First-principles data

compound	symmetry	case	theory	result
FeSn2 (iron distannide)	Fmmm	+1% axial strain in the [001] direction	SevenNet-0 (machine-learned potential)	E(ε) − E(0) 0.489 meV per atom; σ_uniaxial (tensile > 0) 0.864 GPa
ordered Ge0.125Si0.875	Pm	[010]–[100] shear strain: +1.5%	DFT (LDA)	E(ε) − E(0) 0.682 meV per atom; τ 0.710 GPa
In3ScO6	R3	+1.5% shear strain between [1-100] and [11-20]	DFT-PBE	E(ε) − E(0) 0.588 meV per atom; τ 0.978 GPa
In3Al3P2As4	Cm	-0.8% biaxial strain in the (010) plane	PET-OMat-S (machine-learned potential)	E(ε) − E(0) 1.279 meV per atom; avg. in-plane stress (+ = tension) -1.008 GPa